ferroelectric orthorhombic hafnium oxide, vacant O site paired with a F substitutional on O, charge 0, spin 1/2, on the O site with 3 Hf at a mean 2.10 Å and the O site with 4 Hf at a mean 2.18 Å, about C1 symmetry, nucleus: Hf with 7 O at 2.03 to 2.26 Å, 5.9 Å from the atom with the most spin by DD-PBE0 on HSE06 geometries (remark: hardly checked against measurements for such a metal; the electron may be partly the host's own; the orbital term is left out, and may be large; the isotropic part lacks core polarization) => isotropic ¹⁷⁷Hf hyperfine coupling a 9.33 MHz, axial ¹⁷⁷Hf hyperfine coupling b (A∥ = a + 2b) 0.43 MHz